KLaTi2O6 [Amm2] by PBEsol -> theoretical VBM–CBM gap 2.1 eV
Ga₃InO₆ [R3, no. 146], ε_[0001] = -1.5%, uniaxial by PET-MAD-S 1.6+D3(BJ) (machine-learned potential) -> cell volume per atom 10 Å^3/atom
Ti₃SiO₈ [P2/m, no. 10], -2.4% isotropic strain within the (001) plane by PBEsol -> lattice parameter a 4.383 Å, cell parameter along the b axis 2.804 Å, c-axis lattice parameter 9.297 Å, ρ 4.355 g/cm3, average nearest-neighbour interatomic distance 1.856 Å, shortest Ti–X distance (X in the first shell) 1.890 Å
GaIn₃Se₃S [P3m1, no. 156], +1.2% isotropic strain within the (0001) plane by PBE+D3(BJ) -> energy difference ΔE with respect to the unstrained lattice 2.031 meV atom⁻¹, average in-plane stress (tensile positive) 0.967 GPa
AgCo [P-3m1, no. 164] by PBE -> theoretical VBM–CBM gap 0.0 eV
TiSi₂O₆ [C222, no. 21] by rVV10 -> theoretical VBM–CBM gap 4.1 eV
InS, sheet by PBE (remark: without LO-TO splitting) -> highest Γ-point phonon frequency 280 cm^-1
VTaN₂ [Imm2, no. 44] by MACE-MPA-0 (machine-learned potential) -> E_form -1.0 eV/atom
VGaCGe [R3m, no. 160] by PBEsol -> E_form 0.5 eV/atom
Pb4SSeTe2 [Pmm2] by PET-MAD-S 1.6 (machine-learned potential) -> cell volume per atom 32 Å^3/atom
AgInSe2 [R-3m], +2.4% uniaxial strain along [1-100], other dimensions held by PBEsol -> average DOS within approximately ±0.2 eV of the Fermi level 0.361 states/eV per atom, ⟨v_F⟩ 4.658 10⁵ m/s, energy difference ΔE with respect to the unstrained lattice 3.938 meV atom⁻¹, longitudinal stress in uniaxial tension (+) or compression (−) 2.456 GPa
Al₄Te₂SeS [P3m1, no. 156] by PBE+D3(BJ) -> hole eff. mass (directional harmonic avg.) 0.336 mₑ, Hill shear modulus 17.81 GPa, VRH-averaged elastic modulus E 44.44 GPa, c11 83.68 GPa, c12 22.27 GPa